SnPb3F8 (space group Pm-3m) was studied in PET-MAD-S 1.6 (machine-learned potential), where its bulk modulus equals 75 GPa.
Within r²SCAN, Si is found to have a bulk modulus of 97 GPa. In the lab, it shows a bulk modulus of 97.8 GPa (single crystal, 293 K, from single-crystal elastic constants).
ScInGeSiO7 (space group P1) was studied in MACE-MPA-0 (machine-learned potential), where its bulk modulus equals 139 GPa.
RuSeTe (space group Pmn21) was studied in PBE, where its bulk modulus equals 117 GPa.
Ga4AlB3N4As4 (space group P3m1) was studied in PET-OMat-S (machine-learned potential), where its bulk modulus equals 117 GPa.
Within EAM (force field), Co4Ni2PtCu5 (space group Pmm2) is found to have a bulk modulus of 156 GPa.
TiV3Co3PdSi4 (space group Pm) was studied in SevenNet-l3i5 (machine-learned potential), where its bulk modulus equals 187 GPa.
GaAlAsSb (space group Cm) was studied in PET-OMat-S (machine-learned potential), where its bulk modulus equals 54 GPa.
Al3InSb2As2 (space group Cmm2) was studied in MACE-MPA-0 (machine-learned potential), where its bulk modulus equals 56 GPa.
ScAlO3 (space group R3c) was studied in PBE, where its bulk modulus equals 178 GPa. Experimentally, ScAlO3 (orthorhombic perovskite, Pnma) has a bulk modulus of 232 GPa (298 K).
Within PBEsol, Ca2MgP2O8 (space group R-3m) is found to have a bulk modulus of 121 GPa.
Within PBEsol, CdSnAsP (space group Cc) is found to have a bulk modulus of 59 GPa.
Within GFN1-xTB (tight binding), Ga2AlPAs2 (space group Pm) is found to have a bulk modulus of 57 GPa.
Within MACE-MPA-0 (machine-learned potential), Sc4C3N (space group Pm-3m) is found to have a bulk modulus of 154 GPa.
Bi2SSeTe (space group R3m) was studied in PBE+D3(BJ), where its bulk modulus equals 39 GPa.
Within PET-OMat-S (machine-learned potential), YAlSc4N6 (space group Cm) is found to have a bulk modulus of 184 GPa.